Calculated properties

Within PBEsol, yttrium orthoaluminate (Pmc2$_{1}$) (remark: doubtful) is found to have a harmonic average of the effective mass of holes over crystal directions of 0.946 m_e.